DFT-r2SCAN predicts that a Ga2ZnIr2RuGe2(103) slab [Pnn2] has a specific surface energy of 1.56 J m-2.
r2SCAN+U gives a Mo2Nb2O11(100) slab [P-1] a specific surface energy of 0.52 J m-2.
DFT-r2SCAN predicts that ReW5VTa [R3m] has an average volume per atom of 15.6 Å³/atom.
r2SCAN+rVV10 predicts that Cd3SeS2 [I4/mmm] has an average volume per atom of 20.9 Å³/atom.